Calculations on a metal with a share of the trapped electrons at interstitial H (charge -1; with two electrons trapped on metals) in low-density amorphous InGaZnO4 (5.24 g/cm³) with HSE06 ΔSCF on r2SCAN geometries (remark: not checked against measurements; a learned potential made the glass; most sites include a lasting rearrangement of the glass; most sites are probably less stable than at charge +1) yield a Ga 2p XPS BE shift variability between sites where the probed atom is Ga (1 SD, n = 10) of 0.19 eV.